First-principles data

a free-standing (011) film of 8 cation layers cut from polar orthorhombic (Pca21) ZrO2 (polar axis c, with 3 × (O added as a peroxide) on each face per 38 Å² cell) was studied in one-shot HSE06 on r²SCAN+rVV10 orbitals and geometries (remark: not checked against measurements; includes the effect of the field from its faces' net charge; the bare film is only metastable), where its energy change from the bare film (per O added as a peroxide, taking up O2, negative if favorable) equals 0.574 eV.

An O atom (of a hydroxyl; neighbours Ga at 1.84 Å (which has 4 O), Zn at 2.02 Å (5 O); H at 0.983 Å; 0.98 Å from the defect) at interstitial H (charge +1; as a hydroxyl; nearest metals Ga at 2.4 Å, Zn at 2.5 Å, In at 2.9 Å, Zn at 3.0 Å and Ga at 3.3 Å) in amorphous InGaZnO4 quenched at 3 K/ps was studied in HSE06 ΔSCF on r²SCAN geometries (remark: a learned potential made the glass; without the cell's charged background, about 0.2 eV higher per unit of positive charge), where its core-level O 1s binding-energy shift (relative to its element's mean in the defect-free film) equals 1.83 eV.

The etch step (*Si)(*SiH)2SiF + HF(g) + NH3(g) → (*SiH)2SiF2 + *SiH + NH3(g) (HF breaking the Si-Si back bond, with NH3 as the proton's relay) on Si(110), with one H on each top Si atom (1.25 nm² cell) was studied in r²SCAN+rVV10, where its zero-point correction to the co-adsorption energy of both molecules before reaction equals 0.15 eV and its zero-point correction to the reaction energy (from the separated reactants to the separated products) equals 0.02 eV.

Within r²SCAN+rVV10, GaN:Li,Ti (2.08 and 4.17 cat%, respectively), layered hexagonal structure with the layers fixed flat (fully relaxed, single Ga45Ti2LiN48 SQS) (remark: not checked against measurements) is found to have a lattice constant a of 3.307 Å and a lattice constant c of 4.682 Å.